compound & space group & case & theory & remark & energy of substitution [eV] \\
\hline
Pd$_2$AuSi$_4$ (palladium gold silicide) & R$\bar{3}$m & germanium incorporated on the silicon sublattice (GeSi) (7-fold site), 1 out of 28 & r2SCAN meta-GGA & - & 0.27 \\
rocksalt InSe & - & strontium incorporated on the indium sublattice (SrIn), 1 out of 16 & DFT (PBEsol) & - & -2.60 \\
W$_4$MoS$_{10}$ (tungsten molybdenum sulfide) & R3m & iodine incorporated on the sulfur sublattice (IS) (site 5 of 10), 1 out of 30 & PET-MAD-S 1.6+D3(BJ) (machine-learned potential) & - & 1.82 \\
Ca3WO6 & R-3 & Br substituting for O (site 2 of 2), 1 in 24 & DFT-LDA & doubtful: it includes the strain energy of another functional's geometry & 3.85 \\
Hf$_3$AlN (hafnium aluminum nitride) & Cmcm & silicon incorporated on the aluminum sublattice (SiAl), 1 out of 6 & DFT (PBEsol) & - & -0.99 \\
AgGaSeTe & I2$_1$2$_1$2$_1$ & arsenic incorporated on the tellurium sublattice (AsTe), 1 out of 8 & WC & doubtful: it includes the strain energy of another functional's geometry & 0.85 \\
χ-WCo$_3$ & - & niobium incorporated on the tungsten sublattice (NbW), 1 out of 6 & PET-OMat-S (machine-learned potential) & - & -0.35 \\
intermetallic La$_6$SnBi & P4/mmm & gallium incorporated on the tin sublattice (GaSn), 1 out of 4 & HSE06 hybrid DFT & - & 1.05 \\
intermetallic TiRhZn & P$\bar{3}$m1 & niobium incorporated on the titanium sublattice (NbTi), 1 out of 12 & r2SCAN meta-GGA & - & 0.99 \\
K$_2$Pb$_2$AsSb & P3m1 & selenium incorporated on the antimony sublattice (SeSb), 1 out of 4 & HSE06 hybrid DFT & doubtful: it includes the strain energy of another functional's geometry & -0.51 \\
CrHfCN & P4/mmm & lead incorporated on the hafnium sublattice (PbHf), 1 out of 8 & DFT (PBEsol) & - & 8.22 \\
Na$_2$GeSe$_3$ & P2$_1$/c & phosphorus incorporated on the selenium sublattice (PSe) (site 2 of 3), 1 out of 12 & DFT-LDA & doubtful: it includes the strain energy of another functional's geometry & 2.32 \\
Y$_2$Pt$_9$Sb (yttrium platinum antimonide) & P4/mmm & arsenic incorporated on the antimony sublattice (AsSb), 1 out of 4 & DFT (PBEsol) & - & 0.94 \\
K$_2$B$_2$S$_7$ & P$\bar{1}$ & strontium incorporated on the potassium sublattice (SrK), 1 out of 8 & r2SCAN+D4 & doubtful: it includes the strain energy of another functional's geometry & -0.73 \\
Ba$_2$AuO$_2$Cl & R$\bar{3}$m & selenium incorporated on the chlorine sublattice (SeCl), 1 out of 7 & r2SCAN meta-GGA & - & 2.92 \\
Hf$_3$Ti$_2$Ge$_3$ (hafnium titanium germanide) & P6$_3$/mcm & lead incorporated on the germanium sublattice (PbGe), 1 out of 12 & r2SCAN meta-GGA & - & 2.07 \\
Ca$_2$PdZn$_4$Si$_3$ (calcium palladium zinc silicide) & P$\bar{4}$m2 & sodium incorporated on the calcium sublattice (NaCa), 1 out of 8 & r2SCAN+SOC & doubtful: it includes the strain energy of another functional's geometry & 1.64 \\
hexagonal GeO$_2$ & - & tellurium incorporated on the germanium sublattice (TeGe), 1 out of 9 & HSE06 hybrid DFT & doubtful: two programs disagree under PBEsol & 3.16 \\
TiAlN$_2$ (titanium aluminum nitride) & I$\bar{4}$2d & zinc incorporated on the aluminum sublattice (ZnAl), 1 out of 8 & r2SCAN meta-GGA & - & 1.41 \\
M'-YTaO4 & P2/c & Ca substituting for Y, 1 in 4 & AM05 & doubtful: it includes the strain energy of another functional's geometry & 4.06 \\
intermetallic Nb$_3$WMn$_8$ & P3m1 & copper incorporated on the manganese sublattice (CuMn) (site 2 of 4), 1 out of 24 & MS1 & doubtful: it includes the strain energy of another functional's geometry & 0.13 \\
CrB-type YSi & - & lanthanum incorporated on the yttrium sublattice (LaY), 1 out of 16 & HSE06 hybrid DFT & - & 0.48 \\
FeCu2Al4 & I4/mmm & Si substituting for Al, 1 in 20 & PET-OMAD-S (machine-learned potential) & - & -0.13 \\
intermetallic Mg$_5$GaSn & P4/mmm & indium incorporated on the gallium sublattice (InGa), 1 out of 8 & DFT-LDA & doubtful: it includes the strain energy of another functional's geometry & 0.33 \\
YPdZn & P31m & In substituting for Zn, 1 in 9 & DFT (PBEsol) & - & -0.28 \\
zircon-type LuVO$_4$ & - & nickel incorporated on the vanadium sublattice (Ni$_{V}$), 1 out of 6 & DFT (PBEsol) & doubtful & 9.01 \\
Sc$_2$Hf$_3$NbN$_6$ (scandium hafnium niobium nitride) & C2/m & sulfur incorporated on the nitrogen sublattice (SN) (site 1 of 2), 1 out of 18 & HSE06 hybrid DFT & - & 2.44 \\
intermetallic Pt$_3$Pd$_7$ & P$\bar{1}$ & copper incorporated on the palladium sublattice (CuPd) (site 1 of 4), 1 out of 21 & HSE06 hybrid DFT & doubtful: it includes the strain energy of another functional's geometry & -0.55 \\
Ni2InBi & P-6m2 & Sn substituting for Bi (site 1 of 2), 1 in 9 & HSE06 hybrid DFT & doubtful: it includes the strain energy of another functional's geometry & -0.50 \\
ScRh3B4 & P63/m & Mg substituting for Sc, 1 in 4 & MACE-MPA-0 (machine-learned potential) & - & 1.85 \\
Be12Au & I4/mmm & Ag substituting for Au, 1 in 4 & AM05 & doubtful: it includes the strain energy of another functional's geometry & 0.46 \\
Cd$_3$Zn$_2$S$_3$Te$_2$ & Cm & gallium incorporated on the cadmium sublattice (GaCd) (site 3 of 3), 1 out of 9 & r2SCAN meta-GGA & - & 1.22 \\